DFT-r2SCAN predicts that tetragonal CsRh3O6 (P-4, #81) has a density of 5.94 g/cm³, an energy above competing phases of 29 meV/atom, a cohesive energy of 4.50 eV/atom and a states at Fermi level of 0.18 per eV per atom.
DFT-HSE06 gives LiAlO2 (P41212) a theoretical least direct gap of 6.55 eV.
DFT-r2SCAN predicts that orthorhombic FePd5 (Cmmm, #65) has a shear modulus of 66 GPa and a Young's modulus of 177 GPa.
DFT-r2SCAN predicts that tetragonal Co5Rh6Si (P4/mmm, #123) (non-spin-polarized) has a density of 10.79 g/cm³, a cohesive energy of 4.98 eV/atom and a states at Fermi level of 1.426 per eV per atom.
a learned potential, on slabs that it relaxed and DFT didn't predicts that K2Li4SrGe8Si16P24 (P4/m) has a mean surface energy of the equilibrium shape, from slabs that a learned potential relaxed and DFT didn't of 0.47 J/m², a share of the equilibrium shape on its main form of face, from slabs that a learned potential relaxed and DFT didn't of 59 %, a flatness of the equilibrium shape, from slabs that a learned potential relaxed and DFT didn't of 1, an elongation of the equilibrium shape, from slabs that a learned potential relaxed and DFT didn't of 2.86 and a sphericity of the equilibrium shape, from slabs that a learned potential relaxed and DFT didn't of 0.80.
DFT-r2SCAN predicts that cubic K4Li25 (I-43m, #217) has a theoretical band gap of 0.0 eV.
DFT-PBEsol predicts that the (221) surface of L12 TiAl3 (Pm-3m) has a surface energy of 1.4 J/m².
r2SCAN+U predicts that Al2VO4 (Pnma) has a formation energy of -3.0 eV per atom.
RPBE predicts that the (100) surface plane of tetragonal Y2MgRh2 (P4/mbm, #127) has an adsorption energy of whole N2 in RPBE of -0.37 eV.
DFT-r2SCAN gives tetragonal CsRh4Al2Si2 (P4/mmm, #123) a net magnetic moment of 0.0 μB per atom.
a fit to the RPA's screening (on r2SCAN's bands) predicts that monoclinic ZnInAlSnN4 (Pc, #7) has an inverse range of the screening of 1.36 Å⁻¹.
DFT-r2SCAN predicts that hexagonal Hf5CuGe3 (P63/mcm, #193) has a shear modulus of 74 GPa and a Young's modulus of 190 GPa.
DFT-r2SCAN predicts that the (01-18) surface plane of rhombohedral Ti2RuIr2Ge2 (R3m, #160) (remark: may be polar) has a surface energy of 2.1 J/m².
DFT-HSE06 gives tetragonal Hg2ZnBeS4 (I-4, #82) a theoretical least direct gap of 2.07 eV and a theoretical band gap with spin-orbit coupling of 2.06 eV.
DFT-r2SCAN predicts that the (10-10) surface plane of rhombohedral BiSc3(BO3)4 (R32, #155) has a surface energy of 1.2 J/m².
DFT-HSE06 predicts that orthorhombic Ba4Pd2HfO8 (Cmmm, #65) has a formation energy of -2.4 eV per atom.
DFT-r2SCAN gives the (110) surface plane of B2 RhGa a work function of 4.9 eV.
DFT-r2SCAN predicts that tetragonal ZnAl2GeP4 (I-4, #82) has a net magnetic moment of 0.0 μB per atom.
r2SCAN+rVV10 predicts that trigonal Zr5InB8Sb (P3m1, #156) has a net magnetic moment of 0.0 μB per atom.
r2SCANh gives triclinic Ag2Te4O11 (P-1, #2) a theoretical least direct gap of 2.93 eV, a density of 6.72 g/cm³ and an energy above competing phases of -1 meV/atom.
DFT-r2SCAN gives tetragonal NbGa2Al (I-4m2, #119) a shear modulus of 106 GPa and a Young's modulus of 254 GPa.
r2SCAN+rVV10 predicts that hexagonal Rb2Si4O9 (P63/m, #176) has a formation energy of -2.9 eV per atom. In experiments on Rb2Si4O9 (phase not stated), the formation enthalpy is -1030 kcal/mol, or -2.978 eV/atom (298 K).
r2SCAN+U gives orthorhombic FeTi3O8 (Immm, #71) a largest atomic moment of 3.36 μB, a magnetisation of 0.00 T and a lead of parallel spins over the best other order of -28 meV per magnetic atom.
r2SCAN+rVV10 gives tetragonal TcIn14Al16SnSb32 (P-42m, #111) a largest atomic moment of 3.05 μB and a magnetisation of 0.03 T.